formula	symmetry	method	static index of refraction (electronic only)	clamped-ion dielectric permittivity ε(∞)	RI at 589 nm	long-wavelength birefringence	optical anisotropy Δn (589 nm)	ν_d
DyPSeS3	P-1	r2SCAN+rVV10 shifted to the HSE06 gap	2.35	5.53	2.47	0.176	0.212	15
C4H7N8NaO3	P-1, No. 2	r2SCAN+rVV10 shifted to the HSE06 gap	1.73	3.01	1.77	0.419	0.468	25
PtO2	R-3m, No. 166	r2SCAN+rVV10 shifted to the HSE06 gap	2.59	6.73	2.73	0.621	0.703	16
PuH2Cl	R-3m	r2SCAN+rVV10 shifted to the HSE06 gap	2.10	4.43	2.17	0.143	0.182	19